DFT results

Q: What does r²SCAN+rVV10 give for the (21-30) surface of CsMgI3 [P63/mmc] (remark: perhaps lowered by a distortion)?
A: The E_surf is 0.19 J m-2.

Q: What does r²SCAN give for the (211) surface of Hf2Ni [I4/mcm] (no spin)?
A: The E_surf is 2.02 J m-2.

Task: estimate the r²SCAN+rVV10 result for the (310) surface of Zr4Ir [I4/m].
Answer: E_surf 1.90 J m-2

Q: What does r²SCAN give for a (1 0 1)-oriented YAsTe surface [Pnma, No. 62]?
A: The E_surf is 0.66 J m-2.

Q: What does r²SCAN give for a (1 1 0)-oriented chalcopyrite CaGeN₂ surface?
A: The E_surf is 1.47 J m-2.

Task: estimate the r²SCAN result for a (112̄1)-oriented NaGeN surface [P6₃mc, No. 186] (remark: may be polar).
Answer: E_surf 0.87 J m-2

Task: estimate the r²SCAN result for the (201) surface of YCoSn [Pnma].
Answer: E_surf 1.32 J m-2

Task: estimate the r²SCAN+rVV10 result for the (201) surface of C22F14 [C2/m].
Answer: E_surf 0.16 J m-2